Formula; Symmetry; Case; Theory; Remark; Computed band gap [eV]; measured
AuSn2; R-3m, no. 166; shear strain of +2.25% between the [11-20] and [0001] directions; HISS; doubtful: it relaxed to a cell whose proportions differ from the given one's by over 8%; 0.00; unstrained AuSn2 (Pbca): band gap = 0 eV (a metal, no gap)